{"compound": "rhombohedral PtNiF6", "space_group": "R-3", "system": "(10-10) plane strained biaxially by +1.5%", "method": "r2SCAN+rVV10", "theoretical energy band gap [eV]": 2.2}